First-principles data

crystal  system  method  remark  result
amorphous oxide with a metal composition of In:Ga:Zn = 4:1:1  O atom (neighbours In at 2.03 Å (which has 5 O), In at 2.11 Å (5 O), In at 2.19 Å (4 O); 2.59 Å from the defect) at an O vacancy (charge +2; the missing O was bonded to 3 In; nearest metals In at 2.3 Å, In at 2.5 Å, In at 2.8 Å, In at 3.0 Å and In at 3.1 Å), broadening of 1 eV, energy axis shifted so the ZnO peak matches experiment  r²SCAN with half a core hole  not checked against measurements; a learned potential made the glass  peak cross-section of the O K-edge absorption (1st of 4 peaks) 0.92 Mb; peak cross-section of the O K-edge absorption (2nd of 4 peaks) 0.77 Mb; peak cross-section of the O K-edge absorption (3rd of 4 peaks) 0.96 Mb; peak cross-section of the O K-edge absorption (4th of 4 peaks) 0.50 Mb
amorphous In-Zn oxide (In:Zn = 1:2)  O atom (neighbours Zn at 1.95 Å (which has 4 O), Zn at 1.96 Å (4 O), In at 2.09 Å (5 O), Zn at 2.14 Å (4 O)), defect-free, quenched sample 7, 1 eV broadening, energy scale calibrated to ZnO's measured peak  r²SCAN with half a core hole  not checked against measurements; a learned potential made the glass  peak cross-section of the O K-edge absorption (1st of 2 peaks) 0.99 Mb; peak cross-section of the O K-edge absorption (2nd of 2 peaks) 1.12 Mb
a-GaZnO (Ga:Zn = 1:1)  O atom (neighbours Ga at 1.81 Å (which has 4 O), Zn at 1.91 Å (4 O), Zn at 1.96 Å (4 O); 2.28 Å from the defect) at an O vacancy (charge +2; the missing O was bonded to 2 Ga and 1 Zn; nearest metals Ga at 2.0 Å, Ga at 2.1 Å, Zn at 2.1 Å, Ga at 2.2 Å and Ga at 3.2 Å), broadening of 1 eV, energy axis shifted so the ZnO peak matches experiment  r²SCAN with half a core hole  not checked against measurements; a learned potential made the glass; includes a lasting rearrangement of the glass  peak cross-section of the O K-edge absorption (1st of 3 peaks) 1.28 Mb; peak cross-section of the O K-edge absorption (2nd of 3 peaks) 0.60 Mb; peak cross-section of the O K-edge absorption (3rd of 3 peaks) 0.45 Mb
a-InZnO (In:Zn = 1:5)  O atom (of a hydroxyl; neighbours Zn at 2.06 Å (which has 4 O), Zn at 2.07 Å (4 O), Zn at 2.09 Å (4 O); H at 0.970 Å; 0.97 Å from the defect) at interstitial H (charge +1; as a hydroxyl; nearest metals Zn at 2.4 Å, Zn at 2.5 Å, Zn at 2.5 Å, Zn at 2.6 Å and Zn at 2.7 Å), broadening of 1 eV, energy axis shifted so the ZnO peak matches experiment  r²SCAN with half a core hole  not checked against measurements; a learned potential made the glass; includes a lasting rearrangement of the glass  peak cross-section of the O K-edge absorption (1st of 2 peaks) 1.29 Mb; peak cross-section of the O K-edge absorption (2nd of 2 peaks) 0.67 Mb
amorphous oxide with a metal composition of In:Ga:Zn = 3:1:1  O atom (neighbours In at 2.05 Å (which has 6 O), In at 2.12 Å (6 O), In at 2.15 Å (6 O), In at 2.53 Å (6 O)), defect-free, melt-quenched sample 7, broadened by 1 eV, energy scale aligned to the experimental peak of ZnO  r²SCAN with half a core hole  not checked against measurements; a learned potential made the glass  peak cross-section of the O K-edge absorption (1st of 2 peaks) 1.19 Mb; peak cross-section of the O K-edge absorption (2nd of 2 peaks) 1.02 Mb
amorphous In-Ga-Zn oxide (In:Ga:Zn = 1:4:1)  O atom (neighbours Ga at 1.87 Å (which has 4 O), Zn at 1.89 Å (4 O), Ga at 1.90 Å (5 O)), defect-free, quenched sample 5, 1 eV broadening, energy scale calibrated to ZnO's measured peak  LAK with a full core hole on r²SCAN geometries  not checked against measurements; a learned potential made the glass  peak cross-section of the O K-edge absorption (the only peak) 1.35 Mb
a-InGaO (In:Ga = 1:2)  O atom (neighbours Ga at 1.82 Å (which has 3 O), Ga at 1.89 Å (5 O), In at 2.10 Å (6 O); 2.7 Å from the defect) at an O vacancy (charge 0; the missing O was bonded to 3 Ga; nearest metals Ga at 1.4 Å, Ga at 1.6 Å, Ga at 2.3 Å, In at 3.2 Å and In at 3.7 Å), broadening of 1 eV, energy axis shifted so the ZnO peak matches experiment  r²SCAN with a full core hole  not checked against measurements; a learned potential made the glass; includes a lasting rearrangement of the glass  peak cross-section of the O K-edge absorption (1st of 4 peaks) 0.69 Mb; peak cross-section of the O K-edge absorption (2nd of 4 peaks) 0.82 Mb; peak cross-section of the O K-edge absorption (3rd of 4 peaks) 1.07 Mb; peak cross-section of the O K-edge absorption (4th of 4 peaks) 0.49 Mb
amorphous In2O3  O atom (of a hydroxyl; neighbours In at 2.19 Å (which has 6 O), In at 2.32 Å (6 O), In at 2.43 Å (7 O); H at 0.976 Å; 0.98 Å from the defect) at interstitial H (charge +1; as a hydroxyl; nearest metals In at 2.4 Å, In at 2.7 Å, In at 2.7 Å, In at 2.8 Å and In at 2.8 Å), 1 eV broadening, energy scale calibrated to ZnO's measured peak  LAK with a full core hole on r²SCAN geometries  not checked against measurements; a learned potential made the glass  peak cross-section of the O K-edge absorption (1st of 3 peaks) 1.19 Mb; peak cross-section of the O K-edge absorption (2nd of 3 peaks) 0.81 Mb; peak cross-section of the O K-edge absorption (3rd of 3 peaks) 0.39 Mb
amorphous oxide with a metal composition of In:Ga:Zn = 2:3:1  O atom (neighbours Ga at 1.83 Å (which has 4 O), Ga at 1.85 Å (4 O), In at 2.19 Å (6 O)), defect-free, melt-quenched sample 1, broadened by 1 eV, energy scale aligned to the experimental peak of ZnO  r²SCAN with a full core hole  not checked against measurements; a learned potential made the glass  peak cross-section of the O K-edge absorption (the only peak) 1.15 Mb
a-GaZnO (Ga:Zn = 5:1)  O atom (neighbours Ga at 1.78 Å (which has 4 O), Ga at 1.79 Å (5 O); 2.93 Å from the defect) at an O vacancy (charge 0; the missing O was bonded to 3 Ga; nearest metals Ga at 1.4 Å, Ga at 1.5 Å, Ga at 2.1 Å, Ga at 3.2 Å and Ga at 3.3 Å), broadening of 1 eV, energy axis shifted so the ZnO peak matches experiment  r²SCAN with half a core hole  not checked against measurements; a learned potential made the glass  peak cross-section of the O K-edge absorption (1st of 2 peaks) 0.90 Mb; peak cross-section of the O K-edge absorption (2nd of 2 peaks) 0.95 Mb
a-InZnO (In:Zn = 5:1)  O atom (neighbours In at 2.09 Å (which has 4 O), In at 2.13 Å (4 O), In at 2.26 Å (6 O), In at 2.34 Å (6 O); 2.61 Å from the defect) at an O vacancy (charge +2; the missing O was bonded to 3 In and 1 Zn; nearest metals Zn at 2.5 Å, In at 2.6 Å, In at 2.7 Å, In at 2.7 Å and In at 3.0 Å), broadening of 1 eV, energy axis shifted so the ZnO peak matches experiment  LAK with a full core hole on r²SCAN geometries  not checked against measurements; a learned potential made the glass  peak cross-section of the O K-edge absorption (1st of 2 peaks) 1.02 Mb; peak cross-section of the O K-edge absorption (2nd of 2 peaks) 0.75 Mb
amorphous oxide with a metal composition of In:Ga:Zn = 3:2:1  O atom (neighbours In at 2.15 Å (which has 6 O), In at 2.19 Å (6 O), In at 2.24 Å (6 O), In at 2.56 Å (6 O)), defect-free, melt-quenched sample 3, broadened by 1 eV, energy scale aligned to the experimental peak of ZnO  LAK with a full core hole on r²SCAN geometries  not checked against measurements; a learned potential made the glass  peak cross-section of the O K-edge absorption (1st of 2 peaks) 0.89 Mb; peak cross-section of the O K-edge absorption (2nd of 2 peaks) 0.87 Mb
amorphous oxide with a metal composition of In:Ga:Zn = 1:3:6  O atom (neighbours Zn at 1.92 Å (which has 4 O), Ga at 1.94 Å (5 O), Zn at 1.96 Å (4 O), Zn at 2.09 Å (4 O)), defect-free, melt-quenched sample 7, broadened by 1 eV, energy scale aligned to the experimental peak of ZnO  r²SCAN with a full core hole  not checked against measurements; a learned potential made the glass  peak cross-section of the O K-edge absorption (1st of 4 peaks) 0.91 Mb; peak cross-section of the O K-edge absorption (2nd of 4 peaks) 0.68 Mb; peak cross-section of the O K-edge absorption (3rd of 4 peaks) 0.88 Mb; peak cross-section of the O K-edge absorption (4th of 4 peaks) 0.54 Mb
amorphous oxide with a metal composition of In:Ga:Zn = 5:1:6  O atom (neighbours Zn at 1.98 Å (which has 5 O), Zn at 2.03 Å (4 O), In at 2.18 Å (6 O), In at 2.25 Å (6 O)), defect-free, melt-quenched sample 7, broadened by 1 eV, energy scale aligned to the experimental peak of ZnO  r²SCAN with a full core hole  not checked against measurements; a learned potential made the glass  peak cross-section of the O K-edge absorption (1st of 3 peaks) 1.17 Mb; peak cross-section of the O K-edge absorption (2nd of 3 peaks) 0.88 Mb; peak cross-section of the O K-edge absorption (3rd of 3 peaks) 0.47 Mb
low-density amorphous InGaZnO4 (5.53 g/cm³)  mean spectrum of 64 random O atoms, pristine structure, 1 eV smearing, energy scale set by matching the ZnO peak to experiment  r²SCAN with a full core hole  not checked against measurements; a learned potential made the glass  peak cross-section of the O K-edge absorption (the only peak) 0.94 Mb
a-GaZnO (Ga:Zn = 1:2)  O atom (neighbours Ga at 1.83 Å (which has 4 O), Zn at 1.84 Å (4 O), Zn at 1.94 Å (5 O)), defect-free, melt-quenched sample 3, broadened by 1 eV, energy scale aligned to the experimental peak of ZnO  LAK with a full core hole on r²SCAN geometries  not checked against measurements; a learned potential made the glass  peak cross-section of the O K-edge absorption (1st of 3 peaks) 0.87 Mb; peak cross-section of the O K-edge absorption (2nd of 3 peaks) 1.00 Mb; peak cross-section of the O K-edge absorption (3rd of 3 peaks) 0.58 Mb
amorphous oxide with a metal composition of In:Ga:Zn = 5:1:3  O atom (neighbours Zn at 1.97 Å (which has 5 O), In at 2.12 Å (5 O), In at 2.14 Å (5 O), Zn at 2.27 Å (5 O)), defect-free, melt-quenched sample 6, broadened by 1 eV, energy scale aligned to the experimental peak of ZnO  r²SCAN with half a core hole  not checked against measurements; a learned potential made the glass  peak cross-section of the O K-edge absorption (1st of 3 peaks) 0.90 Mb; peak cross-section of the O K-edge absorption (2nd of 3 peaks) 0.71 Mb; peak cross-section of the O K-edge absorption (3rd of 3 peaks) 0.95 Mb
a-InZnO (In:Zn = 2:1)  O atom (neighbours In at 2.07 Å (which has 5 O), In at 2.08 Å (6 O), In at 2.08 Å (5 O)), defect-free, melt-quenched sample 5, broadened by 1 eV, energy scale aligned to the experimental peak of ZnO  r²SCAN with half a core hole  not checked against measurements; a learned potential made the glass  peak cross-section of the O K-edge absorption (1st of 4 peaks) 0.95 Mb; peak cross-section of the O K-edge absorption (2nd of 4 peaks) 0.84 Mb; peak cross-section of the O K-edge absorption (3rd of 4 peaks) 0.87 Mb; peak cross-section of the O K-edge absorption (4th of 4 peaks) 0.41 Mb
a-InGaO (In:Ga = 3:1)  O atom (neighbours Ga at 1.86 Å (which has 4 O), In at 2.14 Å (6 O), In at 2.32 Å (6 O), In at 2.39 Å (6 O)), defect-free, melt-quenched sample 7, broadened by 1 eV, energy scale aligned to the experimental peak of ZnO  LAK with a full core hole on r²SCAN geometries  not checked against measurements; a learned potential made the glass  peak cross-section of the O K-edge absorption (1st of 2 peaks) 1.31 Mb; peak cross-section of the O K-edge absorption (2nd of 2 peaks) 0.84 Mb
a-GaZnO (Ga:Zn = 1:5)  O atom (neighbours Zn at 1.95 Å (which has 4 O), Zn at 1.97 Å (4 O), Zn at 1.97 Å (4 O), Zn at 2.00 Å (4 O)), defect-free, melt-quenched sample 2, broadened by 1 eV, energy scale aligned to the experimental peak of ZnO  r²SCAN with half a core hole  not checked against measurements; a learned potential made the glass  peak cross-section of the O K-edge absorption (1st of 2 peaks) 1.47 Mb; peak cross-section of the O K-edge absorption (2nd of 2 peaks) 0.64 Mb
a-GaZnO (Ga:Zn = 2:1)  O atom (neighbours Ga at 1.88 Å (which has 5 O), Zn at 1.98 Å (6 O), Ga at 1.99 Å (5 O), Zn at 2.13 Å (5 O)), defect-free, melt-quenched sample 3, broadened by 1 eV, energy scale aligned to the experimental peak of ZnO  r²SCAN with half a core hole  not checked against measurements; a learned potential made the glass  peak cross-section of the O K-edge absorption (1st of 3 peaks) 1.16 Mb; peak cross-section of the O K-edge absorption (2nd of 3 peaks) 1.32 Mb; peak cross-section of the O K-edge absorption (3rd of 3 peaks) 0.40 Mb
amorphous In-Zn oxide (In:Zn = 1:3)  O atom (of a hydroxyl; neighbours Zn at 2.06 Å (which has 4 O), In at 2.16 Å (5 O), In at 2.30 Å (6 O); H at 1.019 Å; 1.02 Å from the defect) at interstitial H (charge +1; as a hydroxyl; nearest metals Zn at 2.3 Å, Zn at 2.4 Å, In at 2.6 Å, In at 2.8 Å and In at 2.9 Å), 1 eV broadening, energy scale calibrated to ZnO's measured peak  LAK with a full core hole on r²SCAN geometries  not checked against measurements; a learned potential made the glass  peak cross-section of the O K-edge absorption (1st of 2 peaks) 0.84 Mb; peak cross-section of the O K-edge absorption (2nd of 2 peaks) 1.48 Mb
amorphous oxide with a metal composition of In:Ga:Zn = 1:1:2  O atom (neighbours Ga at 1.94 Å (which has 4 O), Zn at 2.00 Å (4 O), Zn at 2.02 Å (3 O), Zn at 2.04 Å (4 O); 2.5 Å from the defect) at an O vacancy (charge 0; the missing O was bonded to 2 In and 2 Zn; nearest metals Zn at 1.6 Å, In at 1.9 Å, In at 2.4 Å, Zn at 2.6 Å and Ga at 3.3 Å), broadening of 1 eV, energy axis shifted so the ZnO peak matches experiment  r²SCAN with a full core hole  not checked against measurements; a learned potential made the glass  peak cross-section of the O K-edge absorption (1st of 2 peaks) 1.40 Mb; peak cross-section of the O K-edge absorption (2nd of 2 peaks) 0.45 Mb
a-InGaO (In:Ga = 2:1)  O atom (neighbours Ga at 1.88 Å (which has 5 O), In at 2.03 Å (4 O), In at 2.28 Å (6 O), In at 2.31 Å (6 O); 3.87 Å from the defect) at an O vacancy (charge +2; the missing O was bonded to 2 In and 1 Ga; nearest metals Ga at 2.0 Å, In at 2.0 Å, In at 2.5 Å, In at 3.4 Å and In at 3.4 Å), broadening of 1 eV, energy axis shifted so the ZnO peak matches experiment  r²SCAN with a full core hole  not checked against measurements; a learned potential made the glass  peak cross-section of the O K-edge absorption (1st of 4 peaks) 0.78 Mb; peak cross-section of the O K-edge absorption (2nd of 4 peaks) 0.73 Mb; peak cross-section of the O K-edge absorption (3rd of 4 peaks) 0.93 Mb; peak cross-section of the O K-edge absorption (4th of 4 peaks) 0.64 Mb